Computed values

Task: estimate the HSE result for K2CdThTe4 (P2/m).
Answer: theoretical smallest valence-to-conduction band gap at the same k-point 1.744 eV